## BaCr₂O₅ in Pmmn
r2SCAN meta-GGA results
V/N: 14.1 A^3/atom

## Ge2H4O2SSe in Pc
rVV10 results
theoretical electronic band gap: 1.78 eV

## AuSbAs in P2₁3
DFT (PBEsol) results
reflectivity at 589 nm: 63.26 %
refractive index at 589 nm: 3.727
extinction coefficient k at 589 nm: 4.270
refractive index at 193 nm: 1.085
extinction coefficient k at 193 nm: 2.038

## Nb in R-3m
r2SCAN+rVV10 results
average DOS within approximately ±0.2 eV of the Fermi level: 1.284 states/eV per atom
Fermi velocity averaged over the Fermi surface: 4.488 10⁵ m/s

## Mg₃SnSi₂O₈ in C2/m, +2% biaxial strain in the (100) plane, other dimensions held
HSE06 hybrid DFT results
theoretical lowest direct band-gap energy E_dir: 3.597 eV
strain energy: 7.304 meV atom⁻¹
mean in-plane stress σ∥ (positive = tensile): 5.151 GPa

## Ge₂H₈NO₂P in P2₁/c
rVV10 results
remark: doubtful: it relaxed to a cell whose proportions differ from the given one's by over 8%
me*: 1.01 mₑ

## Sc₂MnIr₃ in P-3m1
DFT-LDA results
average DOS within approximately ±0.2 eV of the Fermi level: 0.434 states/eV per atom
spin polarization P close to the Fermi level: 62.21 %
maximum atom-resolved spin moment: 3.491 μB

## Hg₂Be₅S₇ in I-4m2
HSE06 hybrid DFT results
V/N: 17.1 A^3/atom

## Ag₃BiSe₄ in I-42m, -1.2% biaxial strain in the (001) plane
r2SCAN meta-GGA results
average DOS within approximately ±0.2 eV of the Fermi level: 0.514 states/eV per atom
strain energy: 0.715 meV atom⁻¹
mean in-plane stress σ∥ (positive = tensile): -0.333 GPa

## Fe6PtPd in Fm-3m
DFT-LDA results
average DOS within approximately ±0.2 eV of the Fermi level: 1.583 states/eV per atom
spin polarization P close to the Fermi level: -6.80 %
maximum atom-resolved spin moment: 2.424 μB

## SnSO3 in P21/m
SevenNet-0 (machine-learned potential) results
remark: without LO-TO splitting
maximum zone-center phonon frequency (no LO-TO splitting): 829 cm-1

## CaTiIrAl in P4/nmm, -0.5% biaxial strain in the (110) plane
DFT-LDA results
remark: doubtful: the average over energy may be far from the value at the Fermi level itself, and can even change the other way
average DOS within approximately ±0.2 eV of the Fermi level: 0.337 states/eV per atom

## Mn2Ir3Ge in P63/mmc
HSE06 hybrid DFT results
remark: not the ground state
E_f: -0.31 eV/atom

## Pb2BiTaO6 in C2/m, -1% biaxial strain in the (100) plane
DFT (PBEsol) results
theoretical lowest direct band-gap energy E_dir: 2.090 eV

## Ba2Lu2S5 in Ima2
PET-OMAD-S (machine-learned potential) results
E_f: -1.95 eV/atom

## SnPt₄Te₁₀ in C2/m, at 3 GPa
MVS results
average DOS within approximately ±0.4 eV of the Fermi level: 0.287 states/eV per atom

## Mg2HfZrN4 in P2/m
LDA (VWN) results
theoretical electronic band gap: 1.01 eV

## TaRuCoGa in P4/nmm
HSE03 results
remark: doubtful: it includes the strain energy of another functional's geometry
ΔE relative to the F-43m configuration: 111.7 meV atom⁻¹

## C₂F₃N in P2₁/c, at 1.5 GPa
HISS+SOC results
theoretical electronic band gap: 9.47 eV

## Ta₆InSn in Pm-3
r2SCAN meta-GGA results
V/N: 18.6 A^3/atom

## NbCo₃B₂ in P6/mmm
HSE12s results
theoretical electronic band gap: 0.00 eV

## NaHg2GaS4 in I-42m, +2.25% biaxial strain in the (001) plane
HSE06 hybrid DFT results
V/N: 24.7 A^3/atom

## pyrite-type GeN₂ in Pa-3, -1% uniaxial strain along [111]
DFT-LDA results
remark: doubtful
me*: 0.53 mₑ

## NiAu2 in C2/m, at 16 GPa
EAM (force field) results
V/N: 13.8 A^3/atom

## Ba₂Sc₂O₅ in Pbam
DFT (PBEsol) results
theoretical lowest direct band-gap energy E_dir: 2.942 eV

## Ti₄CoAu₈Al₃ in P4/mmm, at 8 GPa
MACE-MPA-0 (machine-learned potential) results
V/N: 15.6 A^3/atom

## SnSi₅ in P-3m1
DFT (PBEsol) results
V/N: 21.8 A^3/atom

## C₁₈H₁₆N₂O₄ in P-1, -3% biaxial strain in the (100) plane
mBEEF results
theoretical electronic band gap: 2.88 eV

## Fe₂Co₂Ga in R-3m
r2SCAN meta-GGA results
E_f: -0.19 eV/atom

## In3Al2PSb4 in Cm, +1.5% shear strain between [010] and [001]
HSE06 hybrid DFT results
mean distance to the closest neighbouring atom: 2.615 angstrom
smallest first-neighbour distance of phosphorus: 2.391 angstrom
first-shell P bond distance (max.): 2.595 angstrom

## HgAlInS₂Te₂ in C2
PBEsol+D3(BJ) results
theoretical lowest direct band-gap energy E_dir: 0.857 eV

## MgMnSe₂ in P-4m2, +1% biaxial strain in the (001) plane
mTASK results
me*: 0.22 mₑ